Calculated properties

1. orthorhombic Cu<sub>2</sub>GeSSe<sub>2</sub>(100) surface (space group Cmc2<sub>1</sub>), d<sub>slab</sub> = 17.3 Å: hybrid DFT (HSE06) surface energy per unit area 0.13 J/m2
2. rhombohedral Ba<sub>4</sub>IrO<sub>6</sub> (space group R-3c): r²SCAN+rVV10 largest local magnetic moment (spin contribution) 0.511 μB
3. orthorhombic VOF(001) surface (space group Pnma), d<sub>slab</sub> = 10.3 Å: hybrid DFT (HSE06) largest local magnetic moment (spin contribution) 1.719 μB
4. orthorhombic IrAl<sub>2</sub> (space group Cmcm): DFT (r2SCAN) cell length a 3.927 Å, lattice parameter b 12.95 Å, cell parameter along the c axis 10.68 Å, mass density 9.034 g/cm3, average nearest-neighbor distance 2.500 Å, separation of the closest pair of atoms 2.440 Å
5. tetragonal NiAl<sub>4</sub> (space group I4/mmm): DFT (r2SCAN) density of states N(E) averaged over approximately E<sub>F</sub> ± 0.2 eV 0.318 states/eV per atom
6. Ta2PdAl3 (space group P63/mmc), neutral Al-on-Pd antisite, 36-atom cell: DFT (PBEsol) density of states N(E) averaged over approximately E<sub>F</sub> ± 0.4 eV 0.359 states/eV per atom
7. TlNO2 (space group P3121), (10-10) surface, 11.1 Å film: hybrid DFT (HSE06) surface energy per unit area 0.06 J/m2
8. rhombohedral Ag<sub>4</sub>GeSb<sub>3</sub>Te<sub>8</sub> (space group R-3m), neutral silver vacancy (site 1 of 2), 32-atom supercell: HISS density of states N(E) averaged over approximately E<sub>F</sub> ± 0.4 eV 0.257 states/eV per atom
9. monoclinic RbAlS<sub>2</sub> (space group C2/c): DFT (r2SCAN) electron effective mass 0.34 m₀
10. gamma-TeO<sub>2</sub>(100) surface, d<sub>slab</sub> = 6.4 Å: HISS theoretical VBM–CBM gap 4.32 eV [measured: bulk TeO2 (P41212): optical gap = 3.5 eV]
11. TiVGe (space group I4/mmm), (001) surface, 6.9 Å film: hybrid DFT (HSE06) (remark: doubtful: it includes the strain energy of another functional's geometry) surface energy per unit area 1.73 J/m2
12. tetragonal Co<sub>2</sub>NiAl<sub>3</sub>(110) surface (space group P4/mmm), d<sub>slab</sub> = 8.0 Å: DFT (r2SCAN) density of states N(E) averaged over approximately E<sub>F</sub> ± 0.2 eV 0.572 states/eV per atom
13. tetragonal Zr<sub>8</sub>Au(001) surface (space group I4/mmm), d<sub>slab</sub> = 8.4 Å: DFT (PBEsol) work function Φ 3.67 eV
14. cubic Gd<sub>4</sub>PdGa<sub>12</sub> (space group Im-3m), silicon-on-gallium substitution (9-fold site), sublattice concentration 1/24: DFT (r2SCAN) density of states N(E) averaged over approximately E<sub>F</sub> ± 0.4 eV 0.277 states/eV per atom, largest local magnetic moment (spin contribution) 6.806 μB
15. monoclinic Pt<sub>2</sub>SnGeSe<sub>2</sub> (space group P2<sub>1</sub>): DFT (PBEsol) energy relative to the composition-weighted average of PtSnSe and PtGeSe in their Pca21 forms 20.06 meV atom⁻¹
16. rhombohedral BaRh<sub>2</sub>In(10-10) surface (space group R-3m), d<sub>slab</sub> = 8.0 Å: r²SCAN+SOC density of states N(E) averaged over approximately E<sub>F</sub> ± 0.2 eV 0.579 states/eV per atom
17. monoclinic Ga<sub>2</sub>Al<sub>4</sub>N<sub>5</sub>As (space group Cm), oxygen-on-nitrogen substitution (site 2 of 5), sublattice concentration 1/10: hybrid DFT (HSE06) (remark: doubtful: it includes the strain energy of another functional's geometry) ΔE<sub>sub</sub> -2.23 eV
18. monoclinic ordered ZnSe<sub>0.5</sub>Te<sub>0.5</sub>(010) surface (space group Cm), d<sub>slab</sub> = 4.1 Å: r²SCAN+D4 (remark: doubtful: it includes the strain energy of another functional's geometry) surface energy per unit area 0.36 J/m2
19. monoclinic MgZn<sub>4</sub>Se<sub>4</sub>Te(010) surface (space group Cm), d<sub>slab</sub> = 8.2 Å: DFT (r2SCAN) E<sub>vac</sub> − E<sub>VBM</sub> 5.94 eV
20. trigonal Pt<sub>5</sub>SSe<sub>5</sub>Te<sub>4</sub> (space group P3m1), bismuth-on-selenium substitution (site 2 of 5), sublattice concentration 1/15: rVV10 ΔE<sub>sub</sub> -0.01 eV
21. tetragonal TiCoAl (space group I4mm), niobium-on-titanium substitution, sublattice concentration 1/9: DFT (r2SCAN) density of states N(E) averaged over approximately E<sub>F</sub> ± 0.4 eV 0.875 states/eV per atom
22. monoclinic Zr<sub>2</sub>NiCu(100) surface (space group P2<sub>1</sub>/m), d<sub>slab</sub> = 9.9 Å: HSEsol+SOC theoretical VBM–CBM gap 0.00 eV
23. cubic PtGaGe(110) surface (space group F-43m), d<sub>slab</sub> = 10.5 Å: optB86b-vdW (remark: doubtful: it includes the strain energy of another functional's geometry) surface energy per unit area 1.14 J/m2
24. tetragonal PdAu<sub>4</sub>Ag<sub>3</sub>(100) surface (space group I4/mmm), d<sub>slab</sub> = 10.1 Å: r²SCAN+SOC (remark: doubtful: it includes the strain energy of another functional's geometry) surface energy per unit area 1.16 J/m2